U(PO₄)Cl in Cmcm, No. 63 by r2SCAN+U (remark: the magnetic order is undecided) → net spin moment 0.29 Bohr magnetons per atom
Dy2CuO4 in Cmce by DFT-PBEsol (remark: 4f moments left out) → net spin moment 0.00 Bohr magnetons per atom
RbBiF6 in P42/mcm by PBE0 → net spin moment 0.00 Bohr magnetons per atom
PbCeBr₆ in P3̄1c, No. 163 by r2SCAN+rVV10 → net spin moment 0.00 Bohr magnetons per atom
Cs₂Tl₄SbF₉ in Cm, No. 8 by r2SCAN+rVV10 → net spin moment 0.00 Bohr magnetons per atom
Na₃Cd₂IrO₆ in C2/m, No. 12 by DFT-r2SCAN → net spin moment 0.00 Bohr magnetons per atom
Tl₂Cd₂Te₃ in P6₃/mmc, No. 194 by DFT-r2SCAN → net spin moment 0.00 Bohr magnetons per atom
NpAsTe in I4/mmm, No. 139 by r2SCAN+rVV10 → net spin moment 0.00 Bohr magnetons per atom
K₈Pb in I4/mmm, No. 139 by DFT-r2SCAN → net spin moment 0.22 Bohr magnetons per atom
TiVO₄ in Cm, No. 8 by DFT-r2SCAN → net spin moment 0.17 Bohr magnetons per atom
Hg₂MnF₆ in P4₂/mnm, No. 136 by r2SCAN+U → net spin moment 0.00 Bohr magnetons per atom
EuNbB₄ in Cmmm, No. 65 by DFT-r2SCAN → net spin moment 0.00 Bohr magnetons per atom
VRhGe in Pnma, No. 62 by DFT-r2SCAN → net spin moment 0.00 Bohr magnetons per atom
Rh₃CuGa₂ in P3̄m1, No. 164 by DFT-r2SCAN → net spin moment 0.00 Bohr magnetons per atom
Sr₂MnTeO₆ in I4/m, No. 87 by r2SCAN+U → net spin moment 0.00 Bohr magnetons per atom
DyPt4In in F-43m by DFT-PBE (remark: 4f moments left out) → net spin moment 0.00 Bohr magnetons per atom